Computed values

CsRbAsBr5 [Imm2]
functional: M06-SX
remark: doubtful: it includes the strain energy of another functional's geometry
mixing energy relative to Cs2AsBr5 and Rb2AsBr5 in the I4mm structure: 3.389 meV/atom